Crystal; Symmetry; Case; Functional; Remark; Result
bulk InN (P63mc) in which carbon occupies 6.25% of the indium positions (impurity density 2.0×10²¹ cm⁻³); -; neutral dopants repeated periodically, r2SCAN lattice constants of the undoped host, site symmetry m (Cs), SOC neglected; TASK on r2SCAN geometries; "the same calculation in HSE06 missed its lab check; the host is distorted throughout the cell"; "ΔEBM (pristine host, rigid-band model, equal electron density) 2.334 eV; Drude effective mass of the dopant-free host with as many conduction electrons, modelled with rigid bands 0.525 m_0; rigid-band unscreened plasma energy of the pristine host at equal electron density 2.30 eV"
amorphous In-Ga-Zn oxide (In:Ga:Zn = 1:1:4); -; "O atom (bonded to 1 In and 3 Zn; 3.65 Å from the defect) at interstitial H (charge -1; as a hydroxyl; nearest metals Zn at 2.5 Å, In at 2.6 Å, Zn at 2.9 Å, In at 2.9 Å and Zn at 3.4 Å)"; r2SCAN; "such values missed their lab check; a learned potential made the glass; metals trap two of the electrons, and in HSE06 such forms are almost never as stable as charge +1; includes a lasting rearrangement of the glass"; "C_Q(¹⁷O) 1.35 MHz; EFG asymmetry parameter η 0.61"
Y-doped SrZrO3 perovskite with 1 Y on Zr sites and 1 interstitial hydrogen per 8 f.u.; -; lowest-energy config. found, stress = 0, SG P1, pseudocubic a ≤ b ≤ c; PBEsol; not checked against measurements; "cell parameter a 4.082 angstrom; length of lattice vector b 4.110 angstrom; cell parameter along the c axis 4.148 angstrom; volume per formula unit 69.59 Å³; average bond angle at the anions bridging octahedra 153.1 deg; greatest deviation of any interaxial angle from 90° 0.7 deg"
bare Si(111) reconstructed 2×2 with adatoms and rest atoms; -; "O atom (in C2H4O2; bonded to C, and to Si of the surface) of reacted acetic acid (inserted into a surface Si-Si bond), adsorbate coverage of 0.65 per nm²"; r2SCAN ΔSCF on r2SCAN+rVV10 geometries; "not checked against measurements; the real surface's full reconstruction is left out; other products may be lower"; "O 1s BE shift (reference: O attached to C in AcOH vapor) -2.02 eV; ΔBE_initial(O 1s) vs. O bonded to C in AcOH(g) 1.07 eV; final-state effect on the O 1s core-electron binding energy shift from O bonded to C in gaseous AcOH -3.09 eV"
Nb_4 cluster on a 1T-PtSe2 monolayer; -; lowest in energy among the heaped or upright isomers; r2SCAN+rVV10; -; "shortest Nb-Nb bond length in the cluster 2.46 angstrom; closest contact with a surface Se atom 2.49 angstrom; total Bader charge of the cluster 2.22 e; sum of the Hirshfeld spin moments of the cluster atoms 0.9 μ_B; cluster adhesion energy referenced to the unrelaxed gas-phase cluster in its supported shape (positive means bound) 6.92 eV"
hydroxylated β-Ga2O3 substrate, (010) face, OH site density 5.8 nm^-2 (terminal) and 5.8 nm^-2 (bridging); -; "reaction O-SnI3* + H2O → O-SnI2(OH)* + HI (co-reactant's ligand exchange; following O-H* + SnI4 → O-SnI3* + HI; the grafted Sn is bonded to one O and two OH of the surface), surface cell area 1.37 nm²"; r2SCAN+rVV10; "this method missed its lab check on barriers; a higher saddle may lie on the way; the barrier may be largely the molecule's release from another site; the saddle covers only part of the step"; "transition-state energy relative to the adsorbed state 1.38 eV; transition-state energy relative to the separated reactants 0.41 eV; overall barrier height, largest energy difference between any state and a later, higher one, counting desorption 1.56 eV"
C on O's site with added H near the interface of amorphous Al2O3 on β-Ga2O3(-201); -; 0.8 Å into the β-Ga2O3 from interface 1; HSE06; "one site in one model; the passivant doesn't stay bonded at the defect; this method missed its lab check"; (+1/-1) charge transition level above the VBM of β-Ga2O3 2.81 eV
reaction Cu(P(CH3)3)(acac)* → Cu(CH3C(O)CHC(CH2)O)(P(CH3)3)* + H* on Al-terminated θ-CuAl2(001) precovered with 15.9 Al per nm²; -; 1.83 nm² cell, acac: acetylacetonate; harmonic transition-state theory on r2SCAN+rVV10//rev-vdW-DF2; "the same calculation in rev-vdW-DF2 missed its lab check on clean surfaces' barriers; the surface itself rearranges; may be too fast, as any rise to the separated fragments isn't counted"; common logarithm of the reaction probability per molecule striking the surface from the gas at 300 °C 0.0
MnCl2(10-14) surface; -; reaction Mn* + CH3CN(g) → Mn(CH3CN)* at a top Mn atom (originally bonded to 5 Cl), surface unit cell of 1.58 nm²; rev-vdW-DF2//r2SCAN+rVV10; not checked against measurements; ligand-uptake reaction energy -0.78 eV
Ge(110) with a monolayer of H (one on each outermost Ge atom); -; etch step (*Ge)(*GeH)2Ge• + SF4(g) → (*Ge)(*GeH)2GeF + SF3(g) (the dangling bond taking F from SF4), 1.36 nm² supercell; rev-vdW-DF2//r2SCAN+rVV10; "not checked against measurements; a structure isn't fully relaxed"; "E(separated products) − E(separated reactants) -0.79 eV; desorption energy E_des of the volatile product 0.23 eV"
amorphous In-Zn oxide (In:Zn = 1:2); -; O atom (neighbours Zn at 1.99 Å (which has 4 O), In at 2.09 Å (6 O), In at 2.11 Å (5 O), In at 2.43 Å (6 O)), defect-free, quenched sample 7; r2SCAN ΔSCF; "not checked against measurements; a learned potential made the glass"; ΔBE(O 1s) relative to the O mean in the defect-free film -0.18 eV
SiH3SiH2SiH2 adsorbed on Si-terminated MnP-type RhSi(011) (axes b < a < c) precovered with 4.4 PF3 per nm²; -; 1.58 nm² surface supercell; rev-vdW-DF2; -; "d(Si_ads–Rh_surf), shortest 2.35 angstrom; minimum Si-Si bond length between adsorbate and surface 2.58 angstrom; d(H_ads–Si_surf), shortest 1.77 angstrom; length of the longest Si-H bond within the adsorbed species 1.65 angstrom; longest intra-adsorbate Si-Si bond length 2.38 angstrom"
a-InGaZnO4 (low density, 5.24 g/cc); -; "Zn atom (bonded to 4 O; 2.52 Å from the defect) at interstitial H (charge +1; as a hydroxyl; nearest metals Zn at 2.5 Å, In at 2.7 Å, Zn at 3.0 Å, Zn at 3.1 Å and Ga at 3.4 Å)"; r2SCAN; "not checked against measurements; a learned potential made the glass; includes a lasting rearrangement of the glass; without the cell's charged background, about 0.2 eV higher per unit of positive charge; with the core hole its sign may differ"; "initial-state ΔBE(Zn 1s) vs. the Zn mean in the defect-free film 0.03 eV; Zn 1s BE shift (initial state only, same atom, defective minus pristine) 0.16 eV"
amorphous Ga-Zn oxide (Ga:Zn = 1:5); -; "Zn atom (neighbours O at 1.94, 1.94 and 2.05 Å; H at 1.62 Å; nearest metal Zn at 2.93 Å; 1.62 Å from the defect) at an O vacancy holding one H (charge -1; as H on metal; the missing O was bonded to 5 Zn; nearest metals Zn at 2.0 Å, Zn at 2.0 Å, Zn at 2.2 Å, Zn at 2.4 Å and Zn at 2.5 Å)"; HSE06 ΔSCF on r2SCAN geometries; "not checked against measurements; a learned potential made the glass; it may ionize in a larger cell; metals trap two of the electrons, and in HSE06 such forms are almost never as stable as charge +1; without the cell's charged background, about 0.2 eV higher per unit of positive charge"; ΔBE(Zn 2p) relative to the Zn mean in the defect-free film -0.23 eV
a free-standing (010) film of 10 cation layers cut from θ (C2/m) Al2O3; -; indexed on a 11.8 × 2.9 × 5.6 Å cell, with 6 H2O taken up on each face per 64 Å² cell; r2SCAN+rVV10; this method missed its lab check; "surface energy σ (mean of both faces, relative to the crystal and free H2O at 0 K) -0.36 J/m²; total-energy change on adsorption per H2O added to the pristine slab (negative if stabilizing) -1.668 eV"
amorphous oxide with a metal composition of In:Ga:Zn = 2:3:1; -; "O atom (bonded to 1 In, 2 Ga and 1 Zn; 2.84 Å from the defect) at interstitial H (charge +1; as a hydroxyl; nearest metals Zn at 2.3 Å, Zn at 2.4 Å, Ga at 2.4 Å, Ga at 2.5 Å and In at 3.0 Å)"; LAK on r2SCAN geometries; "such values missed their lab check; a learned potential made the glass"; C_Q(¹⁷O) -2.39 MHz
ZrHfO4; Pc; C-Si pair (C_O–Si_Hf), polar orthorhombic phase, Hf and Zr in alternate (001) planes, charge -2, at a 4-fold site of O, C1 symmetry, atom: the defect's C, with 1 Si, 2 Zr, 1 Hf and 2 O as neighbours; r2SCAN; the structure may be metastable in r2SCAN; "on-site IFC along the stiffest principal axis (rest of the lattice fixed) 29.3 eV/Å²; middle eigenvalue of the on-site force-constant matrix with all other atoms held fixed 15.9 eV/Å²; lowest eigenvalue of the single-atom Hessian (all other atoms frozen) 14.4 eV/Å²"
aqueous oxidation of the Si-H bond of SiH2(CH3)-H (a cluster model of hydrogen-rich SiC or SiCO) by H2O2; -; oxidation in a single elementary step, 1 molar etchant, 3 more waters included explicitly; DLPNO-CCSD(T)/CBS//B3LYP-D4 plus ωB97M-V/SMD solvation; this method missed its lab check; "Gibbs free energy of the reactant complex relative to the separated reactants at 25 °C 28.6 kJ mol⁻¹; free-energy barrier from the separated reactants for formation of the Si–O and H–O bonds with cleavage of the Si–H and O–O bonds at 25 °C 147.5 kJ mol⁻¹; relative Gibbs energy of the post-reaction complex (25 °C, separated reactants as zero) -412.7 kJ mol⁻¹"
H/Si0.5Ge0.5(100)-(2×1) at a coverage of one H on each dimer atom; -; "etch step (*Ge)GeH3 + *Ge-H → *Ge + *Ge + GeH4(g) (GeH4 leaving, with a neighbour's H; once the site has reacted with 2 H2), 1.22 nm² supercell"; HSE06-D3(BJ)//r2SCAN+rVV10 with a ωB97M-V cluster correction; "not checked against measurements; may include the relief of strain in an etched pit; one random arrangement of the alloy"; reaction energy to the adsorbed products, before desorption 1.45 eV
amorphous oxide of In and Zn in the atomic ratio 1:5; -; "Zn atom (bonded to 4 O; 3.08 Å from the defect) at interstitial H (charge -1; as H on metal; nearest metals Zn at 1.7 Å, Zn at 1.7 Å, Zn at 1.9 Å, Zn at 3.1 Å and Zn at 3.2 Å)"; r2SCAN; "not checked against measurements; a learned potential made the glass; usually not the lowest form at this charge; without the cell's charged background, about 0.2 eV higher per unit of positive charge; with the core hole its sign may differ"; "initial-state ΔBE(Zn 1s) vs. the Zn mean in the defect-free film 0.01 eV; Zn 1s BE shift (initial state only, same atom, defective minus pristine) 0.19 eV"
bond-breaking step H2O* → OH* + H* on oxygen-precovered iridium (211), 9.1 O nm⁻²; -; 1.09 nm² surface supercell; harmonic transition-state theory on RPBE//rev-vdW-DF2; "the layer has a lower arrangement that the search missed; the search may have missed a lower arrangement of the layer"; "log₁₀ of the forward rate constant kf (s⁻¹) at 200 °C -1.1; log₁₀ of the forward rate constant kf (s⁻¹) at 300 °C 1.3; log₁₀ of the forward rate constant kf (s⁻¹) at 400 °C 3.0; log10(reaction probability per collision from the gas) at 300 °C, site blocking by the layer ignored -12.8"
single Ca atom on freestanding 1H-WSe2 monolayer with two adjacent Se column vacancies (four Se atoms missing); -; at its final position after adsorption; r2SCAN+rVV10; -; "net atomic charge of Ca from Bader analysis 1.45 e; Hirshfeld-partitioned spin magnetization on Ca 0.00 μ_B; total magnetization 0.0 μ_B; minimum Ca–Se separation 2.90 angstrom; minimum Ca–W separation 3.03 angstrom"
5-layer stack of H-MoTe2 in AbA BcB CaC BcB CaC stacking; -; stacking notation starts at the bottom, capitals mark anions; optB86b-vdW; not checked against measurements; "avg. ESP at layer 2 atoms minus avg. ESP at layer 1 atoms (bottom-up numbering) -46.9 mV; avg. ESP at layer 3 atoms minus avg. ESP at layer 2 atoms (bottom-up numbering) -53.2 mV; avg. ESP at layer 4 atoms minus avg. ESP at layer 3 atoms (bottom-up numbering) 49.7 mV; avg. ESP at layer 5 atoms minus avg. ESP at layer 4 atoms (bottom-up numbering) -60.6 mV"
intermediate in the aqueous oxidation of the Si-H bond of SiH2(SiH3)-H (a cluster model of silicon) by H2O2 with HF; -; "3 further explicit waters, etchant at 1 mol/L, its parts already together, multistep oxidation; at this point: adduct"; B3LYP-D4/C-PCM; -; "Si–H_LG distance (LG: leaving group) 1.584 angstrom; length of the new Si-F bond 1.890 angstrom; bond angle between the newly attached and departing groups 180 deg"